Ga_As in zinc-blende GaAs (space group F-43m, No. 216) (charge -2, atom: As with 4 Ga at 2.43 to 2.49 Å, 4.0 Å from the defect) was studied in r2SCAN ΔSCF (remark: such values missed their lab check; one k-point can split like atoms by about 0.3 eV), where its As 3d core-electron binding energy shift (ΔCEBE) relative to the pristine lattice equals -0.56 eV, its initial-state component of the arsenic 3d XPS chemical shift, referenced to the defect-free host equals -0.54 eV and its screening contribution to the As 3d binding-energy shift with respect to the pristine crystal equals -0.02 eV.
Within r2SCAN+rVV10, one N2 molecule in amorphous sp²-bonded BN (at one cell's lowest site, centred 3.13 Å from the nearest atom of the undisturbed glass, closest contact N to B 2.97 Å, at rest) (remark: the glass is a bond-switching model; for the intact gas, which may also react with the glass) is found to have a rigid-host harmonic ω_max of the guest of 2470 1/cm, a 2nd highest harmonic frequency of the guest (host atoms fixed) of 150 1/cm, a rigid-host harmonic frequency ω of guest mode 3 (in descending order of frequency) of 130 1/cm, a 4th highest harmonic frequency of the guest (host atoms fixed) of 90 1/cm, a 5th highest harmonic frequency of the guest (host atoms fixed) of 80 1/cm and a 6th highest harmonic frequency of the guest (host atoms fixed) of 50 1/cm.
Within harmonic transition-state theory on rev-vdW-DF2, SiI transfer from adsorbed cyclo[C(CH2CH3)(SiI)CHCHCHCH] to the Si-terminated IrSi(011) surface (axes b < a < c) to leave adsorbed EtCp (remark: this method missed its lab check on barriers) is found to have a log10(kf/s⁻¹) at 200 °C of 3.0, a log10(kf/s⁻¹) at 300 °C of 4.8 and a log10(kf/s⁻¹) at 400 °C of 6.0.
Within RPBE-D3//r2SCAN+rVV10, 2,4-pentanedione (enol form) adsorbed on the bare (10-10) surface of AlN (1.08 intact molecules per nm²) (remark: not checked against measurements; at best metastable, as a reacted form is lower in r2SCAN+rVV10) is found to have an E_ads (negative for stable adsorption) of -2.77 eV.
Within detailed balance with unit sticking on RPBE//rev-vdW-DF2, cyclo[CH2CH2CH2CHCH] on Si-terminated PtSi(011) (axes b < a < c) (remark: the same calculation in rev-vdW-DF2 missed its lab check on binding energies) is found to have a log10 k_des (s⁻¹) at 200 °C of 9.1, a log10 k_des (s⁻¹) at 300 °C of 10.7 and a log10 k_des (s⁻¹) at 400 °C of 11.7.
Within r2SCAN+rVV10//rev-vdW-DF2, the reaction Ti(CH2)Cl3* → TiCl3* + CH2* on Si-terminated C49-TiSi2(021) (axes a < c < b) (remark: the same calculation in rev-vdW-DF2 missed its lab check) is found to have an activation energy from the adsorbed reactant of 0.41 eV.
wurtzite GaN doped with 41.7% Sc on the cation sites (zero stress, one Ga28Sc20N48 special quasirandom structure (SQS), single-domain) was studied in r2SCAN+rVV10, where its clamped-ion e33 equals -0.86 C/m², its e33 − e33^(0), with e33^(0) the clamped-ion term equals 2.85 C/m² and its frozen-ion elastic constant C33 equals 336 GPa.
LiIrAl2 (space group Fm-3m, No. 225) ((111) surface orientation, [10-1] transport direction, no grain boundaries, purely diffuse surface scattering) was studied in r2SCAN + a Boltzmann size-effect model (remark: not checked against measurements; its bulk resistivity comes from a calculation that missed its lab check), where its square-wire resistivity at 295 K and 5 nm linewidth equals 25.9 μΩ-cm, its square-wire resistivity at 295 K and 10 nm linewidth equals 17.9 μΩ-cm and its square-wire resistivity at 295 K and 20 nm linewidth equals 13.7 μΩ-cm.